compound, space group, method, remark, ΔHf [eV atom⁻¹]
Fe2Cu3, I4/mmm, AM05, doubtful: it includes the strain energy of another functional's geometry, 0.15